According to DFT (PBE), cubic ZrO2 (space group Fm-3m) (at 3 GPa) has a lowest zone-center optical phonon frequency (negative if imaginary) of 234.0 1/cm. At the PW91+SOC level, Sb (space group Pm-3m) shows an avg. Fermi velocity v_F of 15.14 10⁵ m/s.